Simulation summary

HSE06 on r2SCAN geometries run on amorphous indium gallium zinc oxide with an atomic ratio of In:Ga:Zn = 2:1:1, H on metal at an O vacancy holding one H (charge -1; with two electrons trapped on metals) (remark: such values missed their lab check, which had only other elements; a learned potential made the glass; most sites may ionize in a larger cell; some sites aren't minima in HSE06; some sites include a lasting rearrangement of the glass; most sites are probably less stable than at charge +1) finished: avg. absolute ²H QCC (C_Q, 34 sites) = 0.061 MHz, smallest ²H NMR quadrupolar coupling magnitude C_Q in a set of 34 sites = 0.026 MHz, ²H C_Q magnitude (max. of 34 sites) = 0.096 MHz, ²H C_Q magnitude std. dev. (1σ, 34 sites) = 0.019 MHz, mean magnitude of the nuclear quadrupole coupling constant C_Q of ²H over the 3 sites bonded to 1 In = 0.057 MHz, mean magnitude of the nuclear quadrupole coupling constant C_Q of ²H over the 5 sites bonded to 2 In = 0.053 MHz
LAK on r2SCAN geometries run on amorphous In-Ga-Zn oxide (In:Ga:Zn = 10:1:1), O atom (bonded to 4 In; 2.92 Å from the defect) at an O vacancy with one H 3.3 Å away (charge -1; as H on metal; the missing O was bonded to 2 Ga and 1 Zn; the metals nearest to the vacant site are Ga at 1.6 Å, In at 2.0 Å, Ga at 2.2 Å, Zn at 3.3 Å and In at 3.7 Å) (remark: such values missed their lab check; a learned potential made the glass; it may ionize in a larger cell; metals trap two of the electrons, and in HSE06 such forms are almost never as stable as charge +1; includes a lasting rearrangement of the glass; the sign means little, as η is near 1) finished: ¹⁷O quadrupole coupling constant (C_Q) = -1.91 MHz
DFT-PBEsol run on layered hexagonal phase of GaN containing calcium at 25% and tin at 25% of the cation sites, constrained to stay flat, stress-free, one quasi-random Ga24Ca12Sn12N48 cell (remark: not checked against measurements) finished: energy relative to the wurtzite phase = 212.9 meV per formula unit
r2SCAN+rVV10 run on Si-substituted wurtzite Zn0.67Mg0.33O (cation-site fraction 2.08%) with compensating cation vacancies (cation-site fraction 2.08%), stress-free, one quasi-random Zn30Mg16SiO48 cell (remark: not checked against measurements) finished: a-axis length = 3.237 Å, unit-cell parameter c = 5.145 Å
ωB97X-D3(BJ) run on gas-phase abstraction from Hf(CH3O)4 by atomic bromine to form Hf(CH3O)3(HCHO) and HBr finished: length of the reacting C–H bond in the first reactant = 1.10 Å, C-H Mayer BO (reacting bond, reactant 1) = 0.98, Hirshfeld charge of Hf in the first reactant = 0.88 e, q_Hirshfeld(C) at the reaction site in the first reactant = -0.03 e
r2SCAN with semicore states run on amorphous indium gallium zinc oxide with an atomic ratio of In:Ga:Zn = 3:2:1, In atom (bonded to 6 O at 2.14 to 2.28 Å), defect-free, quenched sample 7 (remark: such values missed their lab check, which had only other elements; a learned potential made the glass) finished: ¹¹⁵In NMR quadrupolar coupling parameter C_Q = -144 MHz
r2SCAN+rVV10 run on hydroxylated monoclinic ZrO2(001) (bridging OH density 7.5 nm⁻²), band of the bend of OH bonded to two Zr (the 2nd highest in wavenumber of 3 such; 3 modes per cell) at the reacting site before the step O-H* + MoO2Cl2 → O-MoO2Cl* + HCl, 1.1 nm² cell (remark: such values missed their lab check in r2SCAN+rVV10) finished: harmonic freq. (intensity-weighted avg.) = 696 cm⁻¹, harmonic freq. (deuterated, H → D) = 532 cm⁻¹
LAK on r2SCAN geometries run on amorphous indium gallium zinc oxide with an atomic ratio of In:Ga:Zn = 2:3:1, O atom (bonded to 3 In and 1 Ga; 2.55 Å from the defect) at an O vacancy holding one H (charge +1; as H on metal; the missing O was bonded to 3 In and 1 Ga; nearest metals In at 2.3 Å, In at 2.4 Å, Ga at 2.4 Å, In at 2.5 Å and Ga at 2.8 Å) (remark: such values missed their lab check; a learned potential made the glass) finished: ¹⁷O quadrupole coupling constant (C_Q) = 2.65 MHz